K₂GeF₆ (potassium germanium fluoride) (P3̄m1), neutral V_F, 27 atoms per supercell
functional: DFT-PBEsol
net magnetic moment of the simulation cell (spin only): 1 μ_B

ordered Ge₀.₂Si₀.₈O₂ (Cm), F_O (site 3 of 7), 1 of 20 replaced
functional: DFT-r2SCAN
net magnetic moment of the simulation cell (spin only): 1 μ_B
largest local magnetic moment (spin contribution): 0.182 μ_B

Y2ScIn3Se6 (C2/m), Cd substituting for In (site 2 of 2), 1 in 12
functional: MS1
remark: doubtful: the moment doesn't fit the electron count, so bands are partly filled on this k-mesh
net magnetic moment of the simulation cell (spin only): 0.750 μ_B
largest local magnetic moment (spin contribution): 0.212 μ_B

Al2 As5 B4 P1 (Cm), neutral V_Al (next to 2 As and 2 P), 36 atoms per supercell
functional: r2SCAN+D3(BJ)
remark: doubtful
net magnetic moment of the simulation cell (spin only): 0.333 μ_B
largest local magnetic moment (spin contribution): 0.059 μ_B

zirconium rhodium arsenide ZrRhAs (F4̄3m), neutral Zr_Rh, 24 atoms per supercell
functional: DFT-r2SCAN
remark: doubtful: the moment doesn't fit the electron count, so bands are partly filled on this k-mesh
net magnetic moment of the simulation cell (spin only): 3.666 μ_B
largest local magnetic moment (spin contribution): 0.794 μ_B

MgMn₆Sn₆ intermetallic (P6/mmm), Si_Sn (site 1 of 3), 16.7% Si-doped
functional: DFT-r2SCAN
remark: doubtful
net magnetic moment of the simulation cell (spin only): 14.83 μ_B

magnesium aluminium oxide spinel, Bi_Mg, 1 of 8 replaced
functional: DFT (LDA)
net magnetic moment of the simulation cell (spin only): 0.998 μ_B
largest local magnetic moment (spin contribution): 0.851 μ_B

F2 Mn1 S2 Sr2 (P4̄m2), neutral Mn_Sr, 28 atoms per supercell
functional: DFT-r2SCAN
net magnetic moment of the simulation cell (spin only): 5 μ_B
largest local magnetic moment (spin contribution): 4.600 μ_B

manganese chromium tin oxide MnCr₂SnO₆ (R3), In_Mn, 1 of 4 replaced
functional: DFT-r2SCAN
net magnetic moment of the simulation cell (spin only): 9.926 μ_B
largest local magnetic moment (spin contribution): 4.273 μ_B

cesium copper carbide CsCuC₂ (P4₂/mmc), neutral V_C, 32 atoms per supercell
functional: DFT-r2SCAN
net magnetic moment of the simulation cell (spin only): 2 μ_B

bridgmanite (magnesium metasilicate) (Pnma), Br_O (4-fold site), 1 of 24 replaced
functional: DFT (LDA)
net magnetic moment of the simulation cell (spin only): 0.924 μ_B
largest local magnetic moment (spin contribution): 0.142 μ_B

lithium strontium phosphide LiSrP (P4/nmm), neutral V_Sr, 24 atoms per supercell
functional: DFT-PBEsol
remark: doubtful
net magnetic moment of the simulation cell (spin only): 0.284 μ_B
largest local magnetic moment (spin contribution): 0.051 μ_B